Crystal & System & Method & Remark & Result \\
\hline
thermal (non-plasma) ALD of MoSi$_{2}$ on the Mo/Si-terminated tetragonal MoSi$_{2}$(110) surface, MoF$_{5}$ first, then SiCl$_{4}$, then H$_{2}$ & doses: 10 Pa for 2 s then 100 Pa for 10 s then 100 Pa for 10 s, with 5 s purges & a mean-field microkinetic model on rev-vdW-DF2 (worse than guessing on published processes) & this model missed its lab check; growth from the precursor alone may be false; by-products leave only because the model's crowding weakens their binding; self-limited growth, off the film's composition & net Mo GPC at 300 °C 3.7 atoms/nm²; net Si GPC at 300 °C 0.00 atoms/nm²; net Mo GPC at 400 °C 3.6 atoms/nm²; net Si GPC at 400 °C 0.00 atoms/nm² \\
thermal ALD of Mo5Si3 on Si-terminated Mo5Si3(110) from MoO2Cl2, then SiH3CH3 & doses: 10 Pa for 2 s then 100 Pa for 10 s, with 5 s purges & a mean-field microkinetic model on r2SCAN+rVV10//rev-vdW-DF2 (worse than guessing on published processes) & this model missed its lab check; some by-products' volatility is assumed; saturation is unsure, as dense layers rebuild the surface; no growth of Mo5Si3, with solid SiO2 favoured; that may be false, as this functional puts deposition too far uphill & net Mo GPC at 400 °C 0.00 atoms/nm²; net Si GPC at 400 °C 0.00 atoms/nm² \\